First-principles data

Within r²SCAN+rVV10, As substituting for S in InGaSSe in C2/m (1 in 6) (remark: doubtful) is found to have a M_tot per cell of 0.333 μ_B and a max. atomic spin moment ms of 0.114 μ_B.